| formula | space group | functional | result |
|---|---|---|---|
| orthorhombic RhZr<sub>3</sub>Hf<sub>2</sub> | Cmmm, #65 | r2SCAN meta-GGA | mean Bader charge (Hf) 0.19 e; mean Bader charge (Zr) 0.57 e; mean Bader charge (Rh) -2.10 e |
| triclinic C<sub>15</sub>H<sub>16</sub>O<sub>2</sub>S | P-1, #2 | r²SCAN+rVV10 | computed band gap 2.15 eV |
| triclinic Bi<sub>10</sub>Ca<sub>2</sub>O<sub>17</sub> | P1, #1 | r²SCAN+rVV10 | bulk over shear modulus 2.79; longitudinal sound speed 2.68 km/s; transverse sound speed 1.32 km/s; mean sound speed 1.48 km/s; Debye temperature 173 K; minimum lattice thermal conductivity 0.45 W/(m K) |
| monoclinic TcPbO<sub>4</sub>I | C2/m, #12 | r²SCAN+rVV10 | electrons per atom (filled shells, Pb 6s) 1.9; band centre from the valence band top (filled shells, Pb 6s) -6.63 eV; electrons per atom (filled shells, Pb 6p) 1.1; band centre from the valence band top (filled shells, Pb 6p) -3.62 eV; electrons per atom (filled shells, Tc 4d) 4.2; band centre from the valence band top (filled shells, Tc 4d) -6.34 eV |
| orthorhombic MnZrHf<sub>2</sub> | Cmcm, #63 | r2SCAN meta-GGA | nearest neighbours (Hf–Mn) 2.78 Å; nearest neighbours (Zr–Mn) 2.90 Å |
| C14H20MnN2O14 | P-1 | HSE06 hybrid DFT | sizes of the largest moments within atomic spheres (Mn) 4.30 μB |
| triclinic C<sub>34</sub>H<sub>32</sub>N<sub>4</sub>O<sub>8</sub>Zn<sub>2</sub> | P-1, #2 | r²SCAN + SOC | valence spin splitting 0.00 meV; valence spin splitting coefficient α 0.00 eV Å; conduction spin splitting 0.00 meV; conduction spin splitting coefficient α 0.00 eV Å |
| monoclinic Cu<sub>3</sub>Ca<sub>2</sub>Ge<sub>2</sub> | C2/m, #12 | r2SCAN meta-GGA | resistivity times mean free path along worst axis 39.5 ×10⁻¹⁶ Ω m² |